Simulation summary

r2SCAN+rVV10 run on a shorted capacitor of polar (Pca21) Hf0.5Zr0.5O2 (001) between Ti-ended TiN(111) electrodes, 8 cation planes thick, ordered alloy, rock-salt TiN strained to fit the film, abrupt single-domain model, polarization counted from cubic fluorite, with Ta in place of all the outermost cations and 1/2 O added for each outermost cation at its top interface, polarized toward the top interface, planes counted from the interface that the polarization points away from (remark: not checked against measurements) finished: cation–anion polar displacement along the film normal in cation plane 8 = 0.36 Å